Simulation summary

GaAlP2 (P-4m2), neutral Ga vacancy
functional: DFT-r2SCAN
change of the net moment by a vacancy: 3 μB

calcite-type iron borate, neutral Vac<sub>Fe</sub>
functional: r2SCAN+U
change of the net moment by a vacancy: 2 μB

titanium orthosilicate (F-43m), neutral Vac<sub>Si</sub>
functional: DFT-r2SCAN
change of the net moment by a vacancy: 0.00 μB

InAsS3 (Cmc21), neutral S vacancy
functional: HSE06+D3
change of the net moment by a vacancy: 0.00 μB

ZnAg<sub>2</sub>SiSe<sub>4</sub> (I-4), neutral Vac<sub>Se</sub>
functional: DFT-r2SCAN
change of the net moment by a vacancy: 0.00 μB

TaTi<sub>3</sub>N<sub>2</sub> (Cmcm), neutral Vac<sub>N</sub>
functional: DFT-r2SCAN
change of the net moment by a vacancy: 0.00 μB

low-temperature tetragonal NiLa<sub>2</sub>O<sub>4</sub>, neutral Vac<sub>O</sub>
functional: r2SCAN+U
change of the net moment by a vacancy: 0.00 μB

RuFeTb<sub>2</sub>Si<sub>2</sub> (P-4m2), neutral Vac<sub>Fe</sub>
functional: r2SCAN+rVV10
remark: 4f moments left out
change of the net moment by a vacancy: -2 μB

PdCuPbSe<sub>3</sub> (P2<sub>1</sub>2<sub>1</sub>2<sub>1</sub>), neutral Vac<sub>Se</sub>
functional: DFT-r2SCAN
change of the net moment by a vacancy: 0.00 μB

spinel MgDy<sub>2</sub>Se<sub>4</sub>, neutral Vac<sub>Se</sub>
functional: DFT-r2SCAN
remark: 4f moments left out
change of the net moment by a vacancy: 0.00 μB

defect chalcopyrite zinc aluminum selenide, neutral Vac<sub>Al</sub>
functional: DFT-r2SCAN
change of the net moment by a vacancy: 1 μB

VTaO<sub>4</sub> (I4<sub>1</sub>md), neutral Va<sub>O</sub>
functional: DFT-r2SCAN
change of the net moment by a vacancy: 2 μB